First-principles data

HSE06 on r2SCAN geometries predicts that an O atom (neighbours Ga at 1.96 Å (which has 5 O), In at 2.08 Å (5 O), In at 2.14 Å (4 O); 3.33 Å from the defect) at an O vacancy holding one H (charge 0; as H on metal; the missing O was bonded to 2 In and 1 Ga; nearest metals Ga at 2.0 Å, In at 2.3 Å, In at 2.9 Å, Ga at 3.0 Å and In at 3.5 Å) in low-density amorphous InGaZnO₄ (5.24 g/cm³) (remark: not checked against measurements; a learned potential made the glass; it may ionize in a larger cell; this form is never the stable one in HSE06) has a ¹⁷O a_iso of -54.2 MHz, a principal ¹⁷O hyperfine coupling constant of smallest magnitude of -41.6 MHz, a ¹⁷O hyperfine coupling Ayy (intermediate-magnitude principal value) of -42.1 MHz and a ¹⁷O HFC tensor principal value of greatest magnitude of -78.9 MHz.
HSE06 on r2SCAN geometries gives an O atom (neighbours Ga at 1.85 Å (which has 4 O), Ga at 1.86 Å (3 O), Ga at 1.89 Å (4 O); 2.87 Å from the defect) at an O vacancy holding one H (charge 0; as H on metal; the missing O was bonded to 3 Ga; nearest metals Ga at 1.6 Å, Ga at 1.7 Å, Ga at 2.3 Å, Ga at 3.3 Å and Ga at 3.4 Å) in gallium zinc oxide (amorphous, 5 Ga per 1 Zn) (remark: not checked against measurements; a learned potential made the glass; this form is never the stable one in HSE06) a ¹⁷O a_iso of -49.0 MHz, a principal ¹⁷O hyperfine coupling constant of smallest magnitude of -43.8 MHz, a ¹⁷O hyperfine coupling Ayy (intermediate-magnitude principal value) of -44.2 MHz and a ¹⁷O HFC tensor principal value of greatest magnitude of -59.0 MHz.
r²SCAN gives an O atom (neighbours Ga at 1.86 Å (which has 4 O), In at 2.10 Å (4 O), In at 2.27 Å (6 O); 3.09 Å from the defect) at an O vacancy with one H 3.0 Å away (charge 0; as H on metal; the missing O was bonded to 2 In, 1 Ga and 1 Zn; the metals nearest to the vacant site are In at 1.9 Å, In at 2.0 Å, In at 2.6 Å, In at 2.9 Å and In at 3.4 Å) in non-crystalline In–Ga–Zn oxide with [In]:[Ga]:[Zn] = 2:3:1 (remark: not checked against measurements; a learned potential made the glass; the structure isn't a minimum in HSE06; this form is never the stable one in HSE06) a ¹⁷O a_iso of -75.0 MHz, a principal ¹⁷O hyperfine coupling constant of smallest magnitude of -58.0 MHz, a ¹⁷O hyperfine coupling Ayy (intermediate-magnitude principal value) of -58.0 MHz and a ¹⁷O HFC tensor principal value of greatest magnitude of -109 MHz.
HSE06 on r2SCAN geometries gives an O atom (neighbours Ga at 1.84 Å (which has 3 O), Ga at 1.88 Å (4 O), Ga at 1.93 Å (5 O); 2.86 Å from the defect) at an O vacancy holding one H (charge 0; as H on metal; the missing O was bonded to 2 Ga and 1 Zn; nearest metals Ga at 1.8 Å, Zn at 2.0 Å, Ga at 2.4 Å, Ga at 2.6 Å and Zn at 3.2 Å) in gallium zinc oxide (amorphous, 2 Ga per 1 Zn) (remark: not checked against measurements; a learned potential made the glass; it may ionize in a larger cell; this form is never the stable one in HSE06) a ¹⁷O a_iso of -43.0 MHz, a principal ¹⁷O hyperfine coupling constant of smallest magnitude of -33.6 MHz, a ¹⁷O hyperfine coupling Ayy (intermediate-magnitude principal value) of -33.9 MHz and a ¹⁷O HFC tensor principal value of greatest magnitude of -61.4 MHz.